Si dangling-bond trap with three C back-bonds near the nitridated SiO2/4H-SiC interface on the polar faces, 0.7 Å into the 4H-SiC from interface 1, the Si face, (0001), of 4H-SiC against nitrided SiO2, total charge 0, reaction: Si• + HF → Si-F + H by RPBE (remark: one path at one site in one model; the reactants have a lower arrangement; not checked against measurements) -> forward barrier 0.84 eV
SiO2 on strained Si0.75Ge0.25(001), lattice-matched in-plane to Si, Si dangling bond (backed by two Si and one Ge, a model of the Pb1 centre) near the interface, 1.0 Å into the Si0.75Ge0.25 from interface 1, total charge 0, reaction: Si• + HCl → Si-Cl + H by LC-ωPBE (remark: one path at one site in one model; a route with other bond changes is lower; not checked against measurements) -> forward barrier 1.85 eV, reverse barrier 0.63 eV